Task: estimate the r2SCAN+rVV10 result for the band of the scissor of NH2 bonded to Ge (one mode per cell) at the reacting site after the step NH3(g) → NH2* + H* (at the two atoms of one dimer (bare Ge and bare Ge)) on otherwise H-covered Si(001)-2×1 (2.4 nm² cell) (remark: not checked against measurements; the product may have lower forms).
Answer: IR intensity per cell from the dynamic dipole normal to the surface 2.4 km/mol

Task: estimate the ωB97X-D3(BJ) result for gaseous Cu(CH3N(CH3)CH2C(CH3)O)(dmap) (dmap: 1-dimethylamino-2-propoxide).
Answer: permanent electric dipole moment (μ) 3.30 D

Task: estimate the r2SCAN result for an In atom (bonded to 6 O; 2.64 Å from the defect) at interstitial H (charge +1; as a hydroxyl; nearest metals Ga at 2.5 Å, In at 2.6 Å, Ga at 2.7 Å, In at 2.9 Å and Ga at 2.9 Å) in amorphous mixed oxide of indium, gallium and zinc in the atomic proportions 2:3:1 (remark: such values missed their lab check, which had only other elements; a learned potential made the glass; the sign means little, as η is near 1).
Answer: nuclear quadrupole interaction constant C_Q(¹¹⁵In) -348 MHz and EFG asymmetry parameter η 0.96

Task: estimate the r2SCAN result for polar orthorhombic (Pca21) Hf0.5Zr0.5O2 with Y on 6.25% of the cation sites and W on 3.12% of the cation sites (stress-free, one quasi-random Zr15Hf14Y2WO64 cell).
Answer: orientationally averaged static dielectric constant, clamped cell 24.7, ε_a at fixed strain (static, long axis) 21.2, static relative permittivity ε_r along the b axis at constant strain 27.2 and static relative permittivity ε_r along the polar c-axis at constant strain 25.7

Q: What does ωB97M-V//ωB97X-D3(BJ) give for the insertion reaction Si(CH3)4 + SiCl2 → CH3Si(CH3)2SiCl2CH3 in the gas phase (remark: this method missed its lab check on activation energies)?
A: The activation enthalpy ΔH‡ at 298 K for the singlet pathway from isolated reactants is 110.3 kJ/mol.

Q: What does HSE06 on r2SCAN geometries give for an O atom (bonded to 3 Ga; 3.22 Å from the defect) at an O vacancy (charge 0; the missing O was bonded to 3 Ga; nearest metals Ga at 1.2 Å, Ga at 1.7 Å, Ga at 2.6 Å, Ga at 3.1 Å and Ga at 3.1 Å) in amorphous Ga-Zn mixed oxide with a molar Ga-to-Zn ratio of 5:1 (remark: such values missed their lab check; a learned potential made the glass; includes a lasting rearrangement of the glass)?
A: The ¹⁷O quadrupolar coupling constant C_Q is 5.77 MHz.

Task: estimate the r2SCAN+rVV10 result for a gain peak (mostly the symmetric N-H stretch of weakly hydrogen-bonded NH2 bonded to Si) in the infrared difference spectrum (after less before, reacting groups only, field normal to the surface, 20 cm-1 line width) of the step N-H* + RuCp2 → N-Ru(C5H5)* + CpH on β-Si3N4(0001) with 6.0 NH2 and 6.0 NH per nm² (1.5 nm² cell) (remark: not checked against measurements; the product may have lower forms).
Answer: IR intensity gained per cell (single-line equivalent at equal height) 38 km/mol

Q: What does HSE06 on r2SCAN geometries give for substitutionally Nb-doped MgZnO2 (Pmc21, 6.25% of Zn sites, 1.3×10²¹ cm⁻³) (ordered-alloy model without spin-orbit coupling, periodic arrangement of neutral dopant atoms, undoped bulk r2SCAN cell dimensions) (remark: not checked against measurements)?
A: The Fermi level relative to the conduction band minimum is 1.089 eV.

Q: What does TASK on r2SCAN geometries give for hexagonal SiC (4H, P6₃mc) containing 7.6×10²⁰ S atoms/cm³ in place of 1.56% of the Si atoms (neutral charge state, periodic dopant images, hexagonal site coordinated by 4 C, cell held at the pristine r2SCAN lattice, point symmetry m (Cs), SOC neglected) (remark: not checked against measurements; another form is close in energy, and other methods may prefer it)?
A: The energy of the lowest VBM-derived level in the doped crystal relative to the undoped VBM is -0.345 eV, the spectral weight (SW) of the lowest of the levels split from the top of the valence band is 9 %, the doping-induced shift of the second-lowest sublevel of the split valence band edge is -0.017 eV, the spectral weight in the next-to-lowest level arising from valence band edge splitting is 48 %, the energy shift with doping of the third-lowest level split from the valence band edge is 0.144 eV and the spectral weight of the third-lowest VBM-derived level is 34 %.

Q: What does r2SCAN ΔSCF on r2SCAN+rVV10 geometries give for a surface Al atom (bonded to 9 Al, and to Co of the adsorbate; 0.2 Å above the adsorbate-free surface's top heavy atom; one of 3 alike) beside intact adsorbed CoCp(CO)2 on clean Al(111) surface (adsorbate coverage of 0.91 per nm²) (remark: its lab check passed, but had no case like this; partly dissociated, with a bond stretched by over 18%)?
A: The Al 2p3/2 BE (vs. E_F, one-point calibration to experiment) is 72.60 eV, the Al 2p3/2 binding energy shift relative to the substrate peak is -0.05 eV, the initial-state Al 2p3/2 chemical shift referenced to the substrate signal is -0.05 eV and the ΔBE_final(Al 2p3/2) vs. substrate peak is 0.00 eV.

Task: estimate the DD-r2SCAN result for the point defect C_Al in α-aluminum oxide (#167) (spin magnetic moments of 0 and 1 μB in charge states +1 and 0, respectively) (remark: such barriers missed their lab check, and real ones can be far lower).
Answer: electron capture barrier E_b (classical, CCD, initial charge state q = +1) 1.78 eV, ΔE_b for e⁻ capture (Marcus), initial charge state +1 0.60 eV, classical hole capture barrier at charge 0 from the configuration coordinate diagram 1.74 eV and Marcus hole-capture barrier, q = 0 1.42 eV

Task: estimate the PBE0-D3(BJ)//ωB97X-D3(BJ) result for the vapor-phase conversion of TaH3F2 and BH3 into TaH4F and BH2F by exchange of ligands (remark: not checked against measurements).
Answer: ΔH of reaction at 298 K 81.9 kJ/mol

Task: estimate the r2SCAN result for the Sn_Zn–F_O pair in zinc oxide (most stable configuration of each charge state) (remark: not checked against measurements).
Answer: lowest principal value of the force dipole tensor at defect charge q = +1, Fermi level at the top of the valence band (positive when it dilates the crystal) 9.6 eV, middle eigenvalue of the elastic dipole tensor, charge state +1, E_F at the valence band maximum (positive for lattice expansion) 11.2 eV and P_max(q = +1, E_F = E_VBM), largest eigenvalue of the elastic dipole tensor (positive = expansion) 14.5 eV

Task: estimate the G0W0@ωB97X-D3(BJ)//ωB97X-D3(BJ) result for gaseous NbO2Cl (name: chlorodioxoniobium) (remark: not checked against measurements).
Answer: binding energy of occupied level 1, counted from the highest, with levels of like energy grouped 11.3 eV, binding energy of occupied level 2, counted from the highest, with levels of like energy grouped 11.7 eV, binding energy of occupied level 3, counted from the highest, with levels of like energy grouped 11.9 eV, binding energy of occupied level 4, counted from the highest, with levels of like energy grouped 12.3 eV, binding energy of occupied level 5, counted from the highest, with levels of like energy grouped 12.8 eV and binding energy of occupied level 6, counted from the highest, with levels of like energy grouped 13.5 eV

Task: estimate the r2SCAN result for diffusion of the pair of substitutional Ta and a vacancy on Ni sites along the Σ3 (112)[1-10] symmetric tilt grain boundary in CsCl-type NiAl (remark: not checked against measurements).
Answer: energy of the defect at the boundary minus that of the same defect in bulk NiAl -0.97 eV

Task: estimate the rev-vdW-DF2//r2SCAN+rVV10 result for the reaction Fe* + 3 Hhfac(g) → Fe vacancy holding 3 H + Fe(hfac)3(g) at a top Fe atom (originally bonded to 5 O) on bare α-Fe2O3(01-12) (1.35 nm² cell) (remark: r2SCAN+rVV10 missed its lab check on which materials etch; another spin state is close in energy).
Answer: energy change of the overall reaction per etched atom -1.14 eV

Q: What does r2SCAN give for the point defect V_O in zircon (ZrSiO4) (net magnetization 1 μB (q = -1), 0 μB (q = -2), metastable geometry for q = -1) (remark: the spin is unsure; a lower electronic state was found; from an extrapolated curve; such values missed their lab check)?
A: The structural relaxation energy of the q = -2 state from the atomic positions of the q = -1 state is 0.75 eV and the Huang–Rhys factor in charge state -2, starting from the geometry of charge state -1 is 19.

Q: What does r2SCAN ΔSCF give for the V_Ge–Ga_Ge pair in germanium (at the measured lattice, charge -3, atom: Ge with 4 Ge at 2.49 to 3.20 Å, 2.0 Å from the defect) (remark: such values missed their lab check; one k-point can split like atoms by about 0.3 eV)?
A: The ΔBE(Ge 2p) vs. defect-free bulk is -1.20 eV, the Ge 2p initial-state CLS vs. defect-free bulk is -1.18 eV and the screening contribution to the Ge 2p binding-energy shift with respect to the pristine crystal is -0.02 eV.

Q: What does r2SCAN+rVV10 give for the ligand transfer F* + BFCl2 → Cl* + BF2Cl, which hands Cl to a top Li atom (originally bonded to 5 F) on LiF surface with (100) orientation (1.18 nm² slab cell) (remark: the saddle covers only a later part of the step)?
A: The ZPE correction to E_a (from the adsorbed state) is 0.01 eV and the zero-point energy correction to the transition-state energy, relative to the separated reactants is 0.02 eV.

Task: estimate the B2GP-PLYP-D3(BJ)//ωB97X-D3(BJ) result for the gas-phase dissociative ionization CuF(hfac) + e⁻ → CuF + hfac⁺ (rearranged) + 2 e⁻ (hfac: hexafluoroacetylacetonato) (remark: not checked against measurements).
Answer: thermochemical threshold E_th(0 K) 12.88 eV

Q: What does detailed balance with unit sticking on rev-vdW-DF2 give for CH3NHCCH adsorbed on θ-CuAl2(101) (Al/Cu-terminated) (remark: this method missed its lab check on binding energies)?
A: The base-10 logarithm of the desorption rate constant in s⁻¹ at 200 °C is -8.8, the base-10 logarithm of the desorption rate constant in s⁻¹ at 300 °C is -4.0 and the base-10 logarithm of the desorption rate constant in s⁻¹ at 400 °C is -0.7.

Task: estimate the r2SCAN+rVV10 result for the reaction C-C + HBr → C-Br + H-C of one molecule with one C-C bond in a-C:H with a hydrogen content of 36 at.% (simulation cell C96H54) (one 1.55 Å bond picked to give a low product, attacked C with 1 H + 2 C and leaving C with 1 H + 3 C at 103°/114°/117° to the bond) (remark: this method missed its lab check on reaction energies; the glass is a bond-switching model; the molecule splits at another bond first).
Answer: ΔE_rxn (vs. free molecule + empty glass, negative = favourable) 0.03 eV

Task: estimate the RPBE ΔSCF on r2SCAN+rVV10 geometries result for a C atom (bonded to 2 H, C and Zn, and to Ni of the surface) of intact adsorbed ZnEt2 on clean (010)-oriented NiSi surface (Pnma convention, b shorter than a and c) (adsorbate coverage of 0.44 per nm²) (remark: its lab check passed, but had no case like this; the thin slab distorts; the surface is metastable, as it has a lower form; at best metastable, as a reacted form is lower).
Answer: C 1s BE (vs. E_F, one-point calibration to experiment) 283.57 eV

Task: estimate the r2SCAN result for a Ga atom (bonded to 4 O; 3.79 Å from the defect) at an O vacancy (charge +2; the missing O was bonded to 2 Ga and 1 Zn; nearest metals Ga at 2.0 Å, Ga at 2.4 Å, Zn at 2.9 Å, Ga at 3.0 Å and Zn at 3.7 Å) in amorphous Ga-Zn mixed oxide with a molar Ga-to-Zn ratio of 2:1 (remark: not checked against measurements; a learned potential made the glass; includes a lasting rearrangement of the glass; without the cell's charged background, about 0.2 eV higher per unit of positive charge; with the core hole its sign may differ).
Answer: initial-state Ga 1s core-level binding energy shift relative to the Ga average in the defect-free film 0.09 eV and initial-state ΔBE(Ga 1s) vs. the same atom without the defect -0.23 eV